Calculations on Sn2Ge7CSi2 (space group P1) with SevenNet-0 (machine-learned potential) yield a volume of 22.4 Å³ per atom.